Calculated properties

crystal; symmetry; system; theory; result
Li2TaO3(010); C2/m, no. 12; t_film = 4.4 Å; LDA; computed E_g^dir 2.161 eV
ZrPd2Si2; I4/mmm, no. 139; -; HISS; density of states N(E) averaged over approximately E_F ± 0.4 eV 0.362 states/eV per atom